Simulation summary

| formula | space group | system | functional | remark | result |
|---|---|---|---|---|---|
| trigonal La2Tl2SSe3 | P3m1 | - | DFT (PBEsol) | doubtful | electron effective mass 0.81 m_e |
| Ga2Al2BN5 | Imm2 | - | DFT (PBEsol) | - | longitudinal speed of sound in a polycrystal 9.074 km/s; transverse speed of sound in a polycrystal 5.154 km/s; elastic Debye temperature 797.0 K |
| tetragonal YAgOSe | P4/nmm | - | rMS-RPBEl | - | electron effective mass 0.23 m_e |
| tetragonal BaVNiP2 | I-4m2 | -0.8% biaxial strain in the (110) plane | mTASK | - | magnetic moment 0.24 μB/atom |